Simulation summary

Crystal; Space group; System; Theory; Remark; Result
hafnon (HfSiO4); -; vacancy–La defect pair (V_O–La_Hf), charge +2, spin 1/2, about C1 symmetry, nucleus: La with 7 O at 2.28 to 2.44 Å, part of the defect, 4.83 Å from the atom with the most spin; PBEsol on HSE06 geometries; the defect's images may have set the spin's place; Voronoi spin population of the atom 0.007 electrons
ferroelectric orthorhombic HfO2; -; H–Ti defect pair (H_i–Ti_Hf), charge -3, spin 1, about C1 symmetry, nucleus: Ti with 7 O at 2.18 to 2.41 Å, part of the defect and with the most spin; DD-PBE0 on HSE06 geometries; the electron may be partly the host's own; Voronoi spin population of the atom 1.665 electrons
4H-SiC; P63mc; Al on Si's site next to B on C's site, 4H polytype, charge +1, spin 1/2, on the hexagonal site of Si and the quasi-cubic site of C, about Cs symmetry, nucleus: Si with 4 C at 1.88 to 1.89 Å, 4.74 Å from the atom with the most spin, mean of 2 alike; HSE06 hybrid DFT; "this charge is never the stable one; probably depends on the cell's size"; "Voronoi spin population of the atom 0.007 electrons; N_s↑ − N_s↓ in the atom's PAW sphere -0.001 electrons; p-orbital spin population in the atom's PAW sphere 0.004 electrons; d-orbital spin population in the atom's PAW sphere 0.005 electrons"
zinc-blende GaP; F-43m; Ta on Ga's site, charge 0, spin 1, about Td symmetry, nucleus: Ga with 4 P at 2.36 Å, 7.72 Å from the atom with the most spin, mean of 12 alike; r2SCAN on HSE06 geometries; -; Voronoi spin population of the atom 0.002 electrons
Si; -; Se–Pt defect pair (Se_Si–Pt_Si), charge +1, spin 1/2, about C1 symmetry, nucleus: Si with 1 Pt at 2.32 Å and 3 Si at 2.33 to 2.41 Å, 2.32 Å from the atom with the most spin; r2SCAN on HSE06 geometries; sensitive to the k-mesh; Voronoi spin population of the atom 0.095 electrons
cubic Y2O3; -; Ca–Ca defect pair (Ca_Y–Ca_Y), charge -1, spin 1/2, on the Y site with 6 O at a mean 2.28 Å and the Y site with 6 O at a mean 2.28 Å, about C1 symmetry, nucleus: Y with 6 O at 2.25 to 2.29 Å, 2.29 Å from the atom with the most spin; DD-PBE0 on HSE06 geometries; this charge is never the stable one; Voronoi spin population of the atom -0.011 electrons
monoclinic ZrO2; P2_1/c; Nb–Mg defect pair (Nb_Zr–Mg_Zr), charge -2, spin 1/2, about C1 symmetry, nucleus: Nb with 7 O at 1.99 to 2.28 Å, part of the defect and with the most spin; PBEsol on HSE06 geometries; -; Voronoi spin population of the atom 0.636 electrons
HfZrO4; Pc; Al on Zr's site next to interstitial H, polar orthorhombic phase, Hf and Zr in alternate (001) planes, charge -1, spin 1/2, about C1 symmetry, nucleus: Zr with 7 O at 2.06 to 2.28 Å, 3.47 Å from the atom with the most spin; HSE06 hybrid DFT; this charge is never the stable one; "Voronoi spin population of the atom 0.053 electrons; N_s↑ − N_s↓ in the atom's PAW sphere 0.003 electrons; d-orbital spin population in the atom's PAW sphere 0.036 electrons"
rutile TiO2; -; Mg–F defect pair (Mg_Ti–F_O), charge 0, spin 1/2, about C1 symmetry, nucleus: F with 1 Mg at 2.01 Å and 2 Ti at 2.09 to 2.11 Å, part of the defect, 2.6 Å from the atom with the most spin; PBEsol on HSE06 geometries; this charge is never the stable one; Voronoi spin population of the atom 0.000 electrons
MgO; -; vacancy–Ti defect pair (V_Mg–Ti_Mg), charge -2, spin 1, about C2v symmetry, nucleus: Ti with 6 O at 2.09 to 2.21 Å, part of the defect and with the most spin; HSE06 hybrid DFT; -; "Voronoi spin population of the atom 1.678 electrons; N_s↑ − N_s↓ in the atom's PAW sphere 0.009 electrons; p-orbital spin population in the atom's PAW sphere 0.011 electrons; d-orbital spin population in the atom's PAW sphere 1.587 electrons"
BN; F-43m; O on N's site next to Si on B's site, charge +1, spin 1/2, about Cs symmetry, nucleus: Si with 1 O at 1.66 Å and 3 N at 1.69 to 1.75 Å, part of the defect, 2.54 Å from the atom with the most spin; DD-PBE0 on HSE06 geometries; this charge is never the stable one; Voronoi spin population of the atom 0.163 electrons
hexagonal La2O3; -; O–Si defect pair (O_i–Si_La), charge 0, spin 1/2, about C1 symmetry, nucleus: La with 8 O at 2.40 to 2.80 Å, 2.79 Å from the atom with the most spin, mean of 2 alike; r2SCAN on HSE06 geometries; this charge is never the stable one; Voronoi spin population of the atom -0.007 electrons
zinc-blende InP; F-43m; In on P's site, charge 0, spin 1, about C3v symmetry, nucleus: P with 4 In at 2.53 to 2.56 Å, 4.34 Å from the atom with the most spin, mean of 3 alike; PBEsol on HSE06 geometries; -; Voronoi spin population of the atom 0.031 electrons
beta-Ga2O3; C2/m; Li on Ga's site next to Zn on Ga's site, charge 0, spin 1/2, on the Ga site with 4 O at a mean 1.84 Å and the Ga site with 4 O at a mean 1.84 Å, about C1 symmetry, nucleus: Ga with 6 O at 1.96 to 2.09 Å, 3.28 Å from the atom with the most spin; PBEsol on HSE06 geometries; -; Voronoi spin population of the atom -0.001 electrons
rutile SnO2; P4_2/mnm; Co atom occupying a Sn lattice site, charge +1, spin 1, about C2v symmetry, nucleus: Sn with 6 O at 2.06 to 2.09 Å, 3.15 Å from the atom with the most spin, mean of 2 alike; PBEsol on HSE06 geometries; "the ground state is unsure; another electronic state than HSE06's; not a gapped ground state in this method"; Voronoi spin population of the atom -0.002 electrons
β-Si3N4; -; Os atom occupying a Si lattice site, charge +1, spin 1/2, about Cs symmetry, nucleus: Os with 4 N at 1.84 to 1.96 Å, part of the defect and with the most spin; DD-PBE0 on HSE06 geometries; -; Voronoi spin population of the atom 0.572 electrons
zinc-blende SiGe; F-43m; Ni on Si's site, an ordered alloy, charge -2, spin 1, about C3v symmetry, nucleus: Si with 4 Ge at 2.40 to 2.41 Å, 3.87 Å from the atom with the most spin, mean of 6 alike; DD-PBE0 on HSE06 geometries; -; Voronoi spin population of the atom 0.037 electrons
Ge; -; C–Bi defect pair (C_Ge–Bi_Ge), at the measured lattice, charge 0, spin 1/2, about C3v symmetry, nucleus: Ge with 4 Ge at 2.45 to 2.46 Å, 5.88 Å from the atom with the most spin, mean of 3 alike; r2SCAN on HSE06 geometries; -; Voronoi spin population of the atom 0.010 electrons
corundum (Al2O3); -; N–Hf defect pair (N_O–Hf_Al), charge +1, spin 1/2, about C1 symmetry, nucleus: Hf with 5 O at 1.97 to 2.14 Å and 1 N at 2.16 Å, part of the defect, 2.16 Å from the atom with the most spin; DD-PBE0 on HSE06 geometries; -; Voronoi spin population of the atom 0.015 electrons
zinc-blende GaAs; F-43m; Si on As's site next to a vacancy of As, charge +1, spin 1/2, about Cs symmetry, nucleus: Ga with 3 As at 2.45 to 2.46 Å, with the most spin; PBEsol on HSE06 geometries; this charge is never the stable one; Voronoi spin population of the atom 0.324 electrons
cubic diamond (C); -; substitutional Hg impurity, charge 0, spin 1, about C2v symmetry, nucleus: C with 4 C at 1.49 to 1.57 Å, 1.49 Å from the atom with the most spin, mean of 4 alike; r2SCAN on HSE06 geometries; -; Voronoi spin population of the atom -0.002 electrons
rutile GeO2; P42/mnm; Y on Ge's site, charge 0, spin 1/2, about Cs symmetry, nucleus: Y with 8 O at 2.05 to 3.02 Å, part of the defect, 2.3 Å from the atom with the most spin; r2SCAN on HSE06 geometries; -; Voronoi spin population of the atom -0.005 electrons
Si2N2O; Cmc21; F on O's site next to P on Si's site, charge +1, spin 1/2, about C1 symmetry, nucleus: Si with 1 O at 1.61 Å and 3 N at 1.71 to 1.76 Å, 3.07 Å from the atom with the most spin; r2SCAN on HSE06 geometries; -; Voronoi spin population of the atom 0.008 electrons